DFT results

With DFT (PBEsol), we obtain for In₂NbTa₂S₆ [C2] a unit-cell edge length a of 9.948 angstrom, a cell parameter along the b axis of 5.744 angstrom and a c of 8.536 angstrom. With optB88-vdW, we obtain for Sr₄As₃PF₄ [Cm] (remark: doubtful: it includes the strain energy of another functional's geometry) a formation energy from the elements of -2.59 eV/atom.